Simulation summary

According to HSE06 + spin-orbit coupling, hole transport in HgCdTe2 (space group P3m1) has a max. power factor/τ (T = 300 K) of 4.1 ×10¹⁰ W/(m K² s), a max. power factor/τ (T = 600 K) of 12 ×10¹⁰ W/(m K² s) and a max. power factor/τ (T = 900 K) of 22 ×10¹⁰ W/(m K² s).

According to r²SCAN + spin-orbit coupling, hole transport in AlAsS3 (space group C2/m) (remark: The undoped crystal's own electrons and holes change the coefficient by 10 μV/K or more up to 10¹⁸ per cm³ at 900 K, and the second set's often at heavier doping and lower temperature too. Those values hang on the gap, and on giving electrons and holes the same relaxation time. r2SCAN usually makes a gap too narrow. HSE06 gives these bands a gap of 1.98 eV) has a max. power factor/τ (T = 300 K) of 19 ×10¹⁰ W/(m K² s), a max. power factor/τ (T = 600 K) of 28 ×10¹⁰ W/(m K² s) and a max. power factor/τ (T = 900 K) of 36 ×10¹⁰ W/(m K² s).

According to HSE06 + spin-orbit coupling, n-type conduction in β-Zr2N2S has a max. power factor/τ (T = 300 K) of 6.0 ×10¹⁰ W/(m K² s), a max. power factor/τ (T = 600 K) of 16 ×10¹⁰ W/(m K² s) and a max. power factor/τ (T = 900 K) of 29 ×10¹⁰ W/(m K² s).

At the r²SCAN + spin-orbit coupling level, electrons in cubic Ca2Sn (space group Fm-3m) (remark: The undoped crystal's own electrons and holes change the coefficient by 10 μV/K or more up to 10¹⁹ per cm³ at 900 K, and the second set's often at heavier doping and lower temperature too. Those values hang on the gap, and on giving electrons and holes the same relaxation time. r2SCAN usually makes a gap too narrow. HSE06 gives these bands a gap of 0.93 eV) shows a max. power factor/τ (T = 300 K) of 7.8 ×10¹⁰ W/(m K² s), a max. power factor/τ (T = 600 K) of 22 ×10¹⁰ W/(m K² s) and a max. power factor/τ (T = 900 K) of 39 ×10¹⁰ W/(m K² s).

According to r²SCAN + spin-orbit coupling, hole transport in scandium sesquisulfide (Sc2S3) (space group C2/c) has a peak τ-scaled power factor σS²/τ at 300 K under the constraint abs(S) ≥ 100 μV K⁻¹ of 7.1 ×10¹⁰ W/(m K² s).

At the HSE06 + spin-orbit coupling level, n-type conduction in palladium phosphide sulfide (PdPS) (space group Pbcn) shows a max. power factor/τ (T = 300 K) of 17 ×10¹⁰ W/(m K² s), a max. power factor/τ (T = 600 K) of 35 ×10¹⁰ W/(m K² s) and a max. power factor/τ (T = 900 K) of 54 ×10¹⁰ W/(m K² s).

At the r²SCAN + spin-orbit coupling level, n-type conduction in CdInAsS (space group R3m) (remark: The undoped crystal's own electrons and holes change the coefficient by 10 μV/K or more up to 10¹⁸ per cm³ at 900 K, and the second set's often at heavier doping and lower temperature too. Those values hang on the gap, and on giving electrons and holes the same relaxation time. r2SCAN usually makes a gap too narrow. HSE06 gives these bands a gap of 0.80 eV) shows a max. power factor/τ (T = 300 K) of 0.97 ×10¹⁰ W/(m K² s), a max. power factor/τ (T = 600 K) of 2.7 ×10¹⁰ W/(m K² s) and a max. power factor/τ (T = 900 K) of 5.0 ×10¹⁰ W/(m K² s).

According to r²SCAN + spin-orbit coupling, n-type conduction in KCa4(BO3)3 (space group Ama2) has a max. power factor/τ (T = 300 K) of 5.8 ×10¹⁰ W/(m K² s), a max. power factor/τ (T = 600 K) of 12 ×10¹⁰ W/(m K² s) and a max. power factor/τ (T = 900 K) of 20 ×10¹⁰ W/(m K² s).

According to r²SCAN + spin-orbit coupling, n-type conduction in SrSn2As2 (space group R-3m) (remark: The undoped crystal's own electrons and holes change the coefficient by 10 μV/K or more up to 10¹⁹ per cm³ at 300 K, up to 10²⁰ at 600 K and up to 10²⁰ at 900 K, and the second set's often at heavier doping and lower temperature too. Those values hang on the gap, and on giving electrons and holes the same relaxation time. r2SCAN usually makes a gap too narrow. HSE06 gives these bands a gap of 0.03 eV) has a max. power factor/τ (T = 300 K) of 24 ×10¹⁰ W/(m K² s), a max. power factor/τ (T = 600 K) of 53 ×10¹⁰ W/(m K² s) and a max. power factor/τ (T = 900 K) of 83 ×10¹⁰ W/(m K² s).

At the HSE06 + spin-orbit coupling level, hole transport in strontium trisulfide (SrS3) (space group Aea2) shows a max. power factor/τ (T = 300 K) of 3.4 ×10¹⁰ W/(m K² s), a max. power factor/τ (T = 600 K) of 9.4 ×10¹⁰ W/(m K² s) and a max. power factor/τ (T = 900 K) of 17 ×10¹⁰ W/(m K² s).

According to r²SCAN + spin-orbit coupling, holes in BeSnN2 (space group Pna21) has a max. power factor/τ (T = 300 K) of 11 ×10¹⁰ W/(m K² s), a max. power factor/τ (T = 600 K) of 33 ×10¹⁰ W/(m K² s) and a max. power factor/τ (T = 900 K) of 57 ×10¹⁰ W/(m K² s).

At the r²SCAN + spin-orbit coupling level, n-type conduction in La4N2Se3 (space group C2/c) shows a max. power factor/τ (T = 300 K) of 8.6 ×10¹⁰ W/(m K² s), a max. power factor/τ (T = 600 K) of 16 ×10¹⁰ W/(m K² s) and a max. power factor/τ (T = 900 K) of 21 ×10¹⁰ W/(m K² s).